Compound	System	Functional	Remark	Mean F-Ge ICOHP for added fluorine bonded to 1 Ge [eV]	Mean BO(F–Ge) by ICOBI, added F bonded to 1 Ge
F-exchanged Ge(111):H (one H per top Ge atom) with 2.4 H per nm² converted to F	1.25 nm² surface cell	r2SCAN+rVV10	from a provisional projection	-6.62	0.65